First-principles data

Task: estimate the PET-OMat-S (machine-learned potential) result for a substitutional Cl impurity at the Se site (ClSe) (site 3 of 6) in ordered PtS0.25Se1.5Te0.25 (P3m1) (1/24 substitution) (remark: doubtful: it includes the strain energy of another functional's geometry).
Answer: ΔE_sub 0.22 eV

Task: estimate the AM05 result for a substitutional Cu impurity at the Fe site (CuFe) in Fe-Pt-Ni compound FePtNi6 (Fm-3m) (1/4 substitution) (remark: doubtful: it includes the strain energy of another functional's geometry).
Answer: ΔE_sub 0.04 eV

Q: What does PBE give for a substitutional Ge impurity at the Si site (GeSi) (site 3 of 4) in ZrPt3Si4 (zirconium platinum silicide) (Pm) (1/16 substitution)?
A: The ΔE_sub is 0.15 eV.

Task: estimate the RPBE result for a substitutional Bi impurity at the Co site (BiCo) in CoNi2S4 (cobalt nickel sulfide) (Fddd) (1/4 substitution) (remark: doubtful: it includes the strain energy of another functional's geometry).
Answer: ΔE_sub 2.05 eV